{"formula": "LaAuO", "sg": "P4/nmm", "case": "F on O's site", "xc": "DFT-HSE06", "remark": "The perfect crystal gains by a distortion that a defect or a carrier set off in another calculation, so it is probably unstable at 0 K, and these numbers are for the undistorted form", "(+/0) defect level above the top of the valence band [eV]": 0.38, "(+/0) defect level below the bottom of the conduction band [eV]": 0.00}
{"formula": "Sc5GeS4", "sg": "I4/m", "xc": "DFT-r2SCAN", "E_f [eV/atom]": -1.91}
{"formula": "bismuthinite (Bi2S3)", "sg": "Pnma", "case": "interstitial S, in the growth that favours it most", "xc": "r2SCAN+rVV10 with HSE06 band edges", "charge-state +4 formation energy (E_F at the VB maximum) [eV]": -1.98, "charge-state +3 formation energy (E_F at the VB maximum) [eV]": -0.99, "charge-state +2 formation energy (E_F at the VB maximum) [eV]": -0.71, "charge-state +1 formation energy (E_F at the VB maximum) [eV]": 0.35, "charge-state 0 formation energy (E_F at the VB maximum) [eV]": 0.99, "charge-state -1 formation energy (E_F at the VB maximum) [eV]": 3.33}
{"formula": "(101)-oriented tetragonal PtCuIn₄ surface", "sg": "P4/mmm", "case": "terminated by 2 In over PtCu", "xc": "DFT-r2SCAN", "displacement of surface indium atoms away from the middle of the slab [angstrom]": -0.04}
{"formula": "tetragonal CdAs₂ (cadmium diarsenide)", "sg": "I4₁22", "case": "(211) surface plane, terminated by a half-occupied layer of Cd over As", "xc": "r2SCAN+rVV10", "average surface energy [J m⁻²]": 0.78, "average isotropic surface stress (positive = tensile) [N/m]": 0.4}
{"formula": "tetragonal ScGeSbO₆", "sg": "P4₂nm", "case": "tungsten incorporated on the antimony sublattice (WSb)", "xc": "r2SCAN with HSE06 band edges", "emission FWHM at 300 K for hole capture in charge state 0 [eV]": 0.72}
{"formula": "orthorhombic ordered Hg₀.₂₅Zn₀.₇₅Te", "sg": "Pmn2₁", "case": "vanadium incorporated on the zinc sublattice, 2a site at (0, 0.83, 0.5)", "xc": "r2SCAN+rVV10 with HSE06 band edges", "remark": "further charges may be stable", "(+/0) defect level above the top of the valence band [eV]": 0.74, "(+/0) defect level below the bottom of the conduction band [eV]": 0.90}
{"formula": "triclinic SrMo₂O₅(SeO₃)₂", "sg": "P1̄", "case": "Mo/Sr site exchange, charge: 0", "xc": "r2SCAN+rVV10", "energy cost of swapping two nearby atoms [eV]": 3.37}
{"formula": "Nb₃Te₀.₅Sn₀.₅", "sg": "Pm3̄n", "case": "random solid solution", "xc": "DFT-r2SCAN", "ΔE_mix [meV per atom]": -37.1, "interaction parameter Ω [eV per shared site]": -0.594, "net spin magnetic moment per atom [μB/atom]": 0.00, "crystal density [g cm⁻³]": 9.05, "relative volume deviation from Vegard's law [%]": -0.2}
{"formula": "tetragonal La₂Sc₂Sn₂O", "sg": "I4/mmm", "xc": "DFT-r2SCAN", "E_f [eV/atom]": -1.58}
{"formula": "(100)-oriented orthorhombic Sr₂Mn₂O₅ surface", "sg": "Pbam", "case": "terminated by O (out of SrO) over Mn, Sr (out of SrO) and O", "xc": "r2SCAN+U", "surface formation energy [J m⁻²]": 1.40}
{"formula": "cubic Dy₂O₃ (dysprosium sesquioxide)", "sg": "Ia3̄", "case": "zinc in an interstitial position (Znᵢ)", "xc": "r2SCAN with HSE06 band edges", "ZPL position for hole capture by a center of charge 0 [eV]": 3.90, "lattice relaxation energy for hole capture by the 0 charge state [eV]": 1.27, "photoluminescence peak energy for radiative recombination of a valence-band hole with the defect in charge state 0 [eV]": 2.63, "emission FWHM at 300 K for hole capture in charge state 0 [eV]": 0.69}